When NiMgSi (space group P4/nmm, no. 129) is calculated with PBEsol, the bulk modulus B is 98 GPa.

When Al3In3NP5 (space group P3m1, no. 156) (P = 3 GPa) is calculated with N12 (remark: without LO-TO splitting), the highest-frequency Γ mode without LO–TO splitting is 537 cm^-1.